Simulation summary

## α-AlF3(01-12) with one added AlF3 unit, reaction Al* + 3 F* + NH3(g) → AlF2(NH2)(g) + HF(g) at the added Al atom (originally bonded to 5 F), 1.92 nm² cell
r2SCAN+rVV10 results
remark: this method missed its lab check on which materials etch
overall reaction energy per atom removed: 4.37 eV

## neighbouring pair of C_S substitutions in the same S sublayer of a free-standing 2H-WS2 monolayer
r2SCAN+rVV10 results
remark: such values missed their lab check
transition level above valence band (+1/0): -0.28 eV
transition level below conduction band (+1/0): 2.25 eV
transition level relative to the vacuum level (+1/0): -6.23 eV
transition level above valence band (0/-1): 1.14 eV
transition level below conduction band (0/-1): 0.84 eV
transition level relative to the vacuum level (0/-1): -4.82 eV

## Ca at the Σ5 (210)/[001] symmetric tilt GB in body-centred cubic Mo, 0.89 nm² per solute atom
r²SCAN results
remark: this method missed its lab check
segregation energy from a substitutional site in bulk Mo (negative if bound) (most stable site): -1.54 eV

## aqueous reaction Si(NH2)(OH)2-NHSiH3 + HF + H3PO4 (Si–N cleavage, silicon nitride cluster model), 3 extra explicit H2O, [preassociated etchant] = 1 M, associative mechanism
PBE0-D3(BJ)/SMD//B3LYP-D4 results
remark: this method missed its lab check
Gibbs energy of the reactant complex relative to the separated reactants (25 °C): -21.0 kJ/mol
Gibbs energy of the first transition state relative to the separated reactants (Si-O forms, 25 °C): 8.4 kJ/mol
Gibbs energy of the first intermediate relative to the separated reactants (adduct, 25 °C): -15.3 kJ/mol
Gibbs energy of the second transition state relative to the separated reactants (H transfer, 25 °C): -11.0 kJ/mol
Gibbs energy of the second intermediate relative to the separated reactants (adduct, 25 °C): -40.2 kJ/mol
Gibbs energy of the third transition state relative to the separated reactants (Si-F forms and H transfer, 25 °C): 1.8 kJ/mol

## bare monoclinic HfO2(-111), C atom (bonded to 3 H and Si; one of 3 alike) of intact adsorbed SiHMe3, coverage 0.76 per nm²
PBEsol ΔSCF on r2SCAN+rVV10 geometries results
remark: not checked against measurements
core-level C 1s binding-energy shift (relative to C bonded to 3 H and Si in gaseous SiHMe3): -0.22 eV

## sapphire (alumina), Cl-for-O substitution adjacent to an Y-for-Al substitution, charge-state-specific ground-state geometry
DD-r2SCAN results
remark: not checked against measurements
lowest principal value of the elastic dipole (positive if it expands the crystal) (charge +1, Fermi level at the valence band top): 28.7 eV
middle principal value of the elastic dipole (positive if it expands the crystal) (charge +1, Fermi level at the valence band top): 42.4 eV
highest principal value of the elastic dipole (positive if it expands the crystal) (charge +1, Fermi level at the valence band top): 47.4 eV

## bimolecular gas-phase abstraction step H + Al(C2H5)3 → Al(C2H4)(C2H5)2 + H2
r2SCAN-D4//ωB97X-D3(BJ) results
remark: the same calculation in ωB97M-V missed its lab check on activation energies
activation enthalpy at 298 K (from separated reactants, doublet path): -35.3 kJ/mol

## the aqueous equilibrium [Ce(H2O)8]³⁺ + C6H12NO4⁻ ⇌ [Ce(C6H12NO4)(H2O)4]²⁺ + 4 H2O, ligand, in any protonation state: bicinate
ωB97M-V/SMD//B3LYP-D4 with 12 explicit outer waters results
remark: this method missed its lab check; the method's mean absolute error on like measurements is 2.5 log units
log10 of the binding constant at 25 °C: 8.4
standard Gibbs energy of reaction at 25 °C: -48.2 kJ/mol

## planar-constrained hexagonal h-AlN with 12.5% of the cations replaced by Sr and 12.5% by Sn, σ = 0, single SQS configuration, Al36Sr6Sn6N48
r2SCAN+rVV10 results
remark: not checked against measurements
lattice constant a: 3.503 Å
lattice constant c: 4.314 Å

## niobium disilicide (P6_222), Ni interstitial migration
r²SCAN results
remark: not checked against measurements
migration barrier (along [100]): 2.24 eV
migration barrier (in all three dimensions): 2.50 eV
solution energy at the highest saddle (against bulk Ni): 3.08 eV

## Hf(NEtMe)4 adsorbed on fluorinated β-Ga2O3(010), with 2.9 terminal F and 8.7 bridging F per nm², associative (non-dissociative) adsorption at 0.49 nm⁻²
RPBE-D3//r2SCAN+rVV10 results
remark: not checked against measurements; the surface is metastable, as it has a lower form; a bond of the surface opens
adsorption energy (negative if bound): -2.89 eV

## reaction Ir(EtCp)(cod)* → Ir(cyclo[CCH2CH2CHCHCH2CH2CH])(EtCp)* + H* on Ir(111) precovered with 3.7 CO per nm², 1.61 nm² cell, cod: 1,5-cyclooctadiene
rev-vdW-DF2 results
C-H distance in the transition state (breaking bond): 1.69 Å
magnitude of the transition state's imaginary frequency (rigid slab): 812 cm-1
net Bader charge on the adsorbate in the transition state: 0.33 e
zero-point correction to the forward barrier: -0.17 eV

## (110) surface of ZnF2, reaction Zn* + 2 F* + 2 Htfac(g) → Zn vacancy + Zn(tfac)2(g) + 2 HF(g) (tfac = trifluoroacetylacetonate) at a top Zn atom (originally bonded to 5 F), periodic surface cell, 1.65 nm² in area
RPBE//r2SCAN+rVV10 results
remark: r2SCAN+rVV10 missed its lab check on which materials etch
overall reaction energy per atom removed: 1.26 eV

## diffusion of the pair of substitutional Si and a vacancy on Rh sites in bulk CsCl-type RhAl
PBEsol results
remark: not checked against measurements
migration barrier: 3.45 eV

## amorphous 1:2:1 indium-gallium-zinc oxide, O atom (bonded to 3 Ga; 2.92 Å from the defect) at an O vacancy holding one H (charge +1; as H on metal; the missing O was bonded to 1 In and 2 Ga; nearest metals Ga at 1.9 Å, In at 2.1 Å, Ga at 2.4 Å, Zn at 2.8 Å and In at 3.6 Å)
r²SCAN results
remark: such values missed their lab check; a learned potential made the glass
quadrupole coupling C_Q of ¹⁷O: 5.20 MHz
field-gradient asymmetry η: 0.84

## 4H-silicon carbide, P-for-C substitution adjacent to an interstitial O atom, 4H polytype, charge 0, spin 1/2, on the quasi-cubic site of C, about C1 symmetry, nucleus: C with 4 Si at 1.84 to 1.89 Å, 1.87 Å from the atom with the most spin
PBEsol on HSE06 geometries results
remark: this charge is never the stable one; probably depends on the cell's size; sensitive to the k-mesh; rough, as it's sensitive to the k-mesh
isotropic ¹³C hyperfine coupling a: 49.3 MHz
axial ¹³C hyperfine coupling b (A∥ = a + 2b): 0.64 MHz

## Si(OH)F2-OSi(OH)3 + NH4⁺/F⁻ (aqueous Si–O cleavage, SiO2 cluster model), 3 extra explicit H2O, [preassociated etchant] = 1 M, associative mechanism
LC-ωPBE-D3(BJ)/SMD//B3LYP-D4 results
remark: this method missed its lab check; in ωB97M-V/SMD it lies below a neighboring minimum, so is no barrier from that side
Gibbs energy of the fourth transition state relative to the separated reactants (Si-O breaks, 25 °C): 34.0 kJ/mol

## Pt(CH3)2(CO)2 + HBr → PtH(CH3)2Br(CO)2 (gas phase, oxidative addition)
ωB97X-D3(BJ) results
activation entropy at 298 K and 1 bar (from separated reactants, singlet path): -139.2 J/(mol K)
zero-point contribution to the activation enthalpy (from separated reactants, singlet path): 0.6 kJ/mol

## first intermediate species in the mechanism by which OH⁻ splits the Si–O linkage of SiF3–OSi(OH)3 (a molecular cluster model of SiO2) in water, 1 further explicit water, etchant at 1 mol/L, associative path; at this point: adduct
B3LYP-D4/C-PCM results
Si-O distance (bond to the leaving group): 1.662 Å

## N vacancy with added H and F near the interface of Al2O3 on GaN(0001), 1.5 Å inside GaN from interface 1, Al2O3/GaN on the (0001) Ga face
r²SCAN results
remark: one site in one model; one charge is only metastable; the same calculation in HSE06 missed its lab check
transition level above valence band of GaN (+1/0): 2.87 eV
transition level above valence band of GaN (-1/-2): 3.10 eV

## Ir substituting for one Si atom at a depth of 0.7 Å in Si/Ti-terminated TiSi(210), lattice constants b < c < a
BEEF-vdW on rescaled rev-vdW-DF2 geometries results
remark: the same calculation in rev-vdW-DF2 missed its lab check on pure metals
substitution energy (Ir taken from solid Ir, Si returned to solid Si): 0.49 eV
segregation energy (from the like site 5.0 Å deep, negative if this site is favored): -0.36 eV

## interstitial H near the a-HfO2/a-Al2O3 interface, within amorphous Al2O3, 1.1 Å off interface 1, attached to 1 O in charge state q = +1, to 1 Al and 1 Hf in charge state q = -1
TASK results
remark: one site in one model; its depth differs with its charge; the same calculation in HSE06 missed its lab check
transition level above valence band of amorphous HfO2 (+1/-1): 2.96 eV

## SiO2 (amorphous, OH coverage 4.1 nm⁻²), reaction O-H* + O-GeBr3* → (O)2GeBr2* + HBr (later ligand exchange; following O-H* + GeBr4 → O-GeBr3* + HBr; the grafted Ge is bonded to one O of the surface), simulation box cross-sectional area: 1.45 nm2
r2SCAN+rVV10 results
remark: one patch of a glass that a learned potential made
zero-point correction to the activation barrier: -0.14 eV
zero-point correction to the reaction energy (to the separated products): -0.14 eV

## amorphous InGaO_x (In/Ga = 1/2), O atom (bonded to 2 In and 1 Ga at 1.90 to 2.10 Å), defect-free, melt-quenched sample 5
r2SCAN with semicore states results
remark: such values missed their lab check; a learned potential made the glass
quadrupole coupling C_Q of ¹⁷O: 2.18 MHz

## rutile SnO2 (P42/mnm), Tc on Sn's site, charge +1, spin 1, about C2h symmetry, nucleus: Tc with 6 O at 1.94 to 1.99 Å, part of the defect and with the most spin
DD-PBE0 on HSE06 geometries results
remark: not checked against measurements
quadrupole coupling eQVzz/h of ⁹⁹Tc: 50.5 MHz

## vanadium aluminum carbide (P6_3/mmc), Pd-for-vanadium substitution
PBEsol on r2SCAN geometries results
remark: not checked against measurements
solution energy (against bulk Pd and bulk V): 1.98 eV

## a-HfO2/a-InGa3Zn2O8 stack, Hf atom (bonded to 7 O at 2.00 to 2.44 Å; 3.0 Å from the defect's centre; 3.1 Å into the amorphous HfO2 from the interface) at an O vacancy (charge +2; 1.1 Å into the amorphous HfO2 from the interface) in a stack
HSE06 ΔSCF results
remark: atoms' shifts narrowly missed their lab check; one small model of the interface; includes a wider rearrangement of the stack; the frozen core made Hf's shifts 21% too large in test molecules
core-level Hf 4f binding-energy shift (relative to the same atom without the defect): 0.53 eV

## diamond cubic Si (Fd-3m), Sn on Si's site next to Te on Si's site, charge +1, spin 1/2, about C3v symmetry, nucleus: Si with 4 Si at 2.35 to 2.36 Å, 3.62 Å from the atom with the most spin, mean of 6 alike
DD-PBE0 on HSE06 geometries results
remark: probably depends on the cell's size
net spin on the atom (in its Voronoi cell): 0.010 electrons

## amorphous 2:1:2 indium-gallium-zinc oxide, O atom (bonded to 2 In and 1 Zn; 3.60 Å from the defect) at two interstitial H from a split H2 (charge 0; as one H on metal and a hydroxyl; the metals nearest to either H are In at 1.9 Å, Zn at 2.4 Å, Zn at 2.4 Å, Zn at 2.5 Å and Zn at 2.5 Å)
LAK on r2SCAN geometries results
remark: such values missed their lab check; a learned potential made the glass
quadrupole coupling C_Q of ¹⁷O: 4.29 MHz

## W(cyclo[CCHCHCHCHCH]) adsorbed on W(110)
RPBE//rev-vdW-DF2 results
remark: the same calculation in rev-vdW-DF2 missed its lab check; an adsorbate's ring lies on the surface, and has nearly left its metal
formation energy (against W(s), CH4(g) and H2(g)): 7.49 eV

## bixbyite In2O3 (Ia-3), Ti on In's site next to Zn on In's site, charge +1, spin 1/2, on the In site with 6 O at a mean 2.19 Å and the In site with 6 O at a mean 2.19 Å, about C1 symmetry, nucleus: O with 3 In at 2.16 to 2.26 Å, with the most spin
HSE06 results
remark: a lower, rearranged state exists
principal ¹⁷O hyperfine value (smallest in size): 75.0 MHz
principal ¹⁷O hyperfine value (middle in size): 75.5 MHz
principal ¹⁷O hyperfine value (largest in size): -293 MHz
core-polarization part of the isotropic ¹⁷O hyperfine coupling: 107 MHz

## bimolecular gas-phase abstraction step F + Al(C2H5)3 → Al(CH3CH)(C2H5)2 + HF
ωB97X-D3(BJ) results
reaction entropy at 298 K and 1 bar: 25.1 J/(mol K)
zero-point contribution to the reaction enthalpy: -8.4 kJ/mol